Simulation summary

* CCHC(C)CHC* dissociation into CCHCCHC* and C* on Ru(10$\bar{1}$1): RPBE//rev-vdW-DF2 energy barrier for the surface reaction from the adsorbed initial state 1.66 eV